Formula  Symmetry  Case  Theory  Result
GaIn2ScO6  R3, #146  -  GGA-PBE  min. optical phonon freq. at Γ (imag. as negative) 131.1 1/cm
VTaC2  R-3m, #166  -  GGA-PBE  mean atomic volume 10.2 Å^3/atom
GdLiOS  P4/nmm, #129  -0.5% (001) biaxial strain  GGA-PBE  net magnetic moment μ 1.75 μB per atom
Li3AgV2F12  P1  -  PBE+U  lattice parameter along the a axis 5.152 angstrom; unit cell dimension b 5.171 angstrom; c 9.708 angstrom